Calculated properties

Task: estimate the DFT-r2SCAN result for monoclinic Ti2HgI2Br2 in C2/m, no. 12.
Answer: volume 31.1 Å^3/atom